Nd₂BiO₂ in No. 164 by r2SCAN+rVV10 => plasma frequency spread Δωp (max − min) 4.02 eV